At the vdW-DF-cx level, Vac_{Ru}^{0} in MgRuIrSn (F-43m, cubic) (calculated in a cell of 32 atoms) shows a DOS within ~0.4 eV of E_F of 0.522 states/eV per atom.
According to OFR2, Ta2VMo3 (R-3m, rhombohedral) has a DOS within ~0.4 eV of E_F of 0.786 states/eV per atom.